Computed values

compound  space group  system  functional  density of states within about 0.2 eV of the Fermi energy [states/eV per atom]  spin polarization around the Fermi energy [%]  largest atomic spin magnetic moment [μB]
cobalt gallium germanide (Co3Ga2Ge)  Cmmm  [100], [001] shear strain component = +1.2%  LDA  0.509  35.22  0.533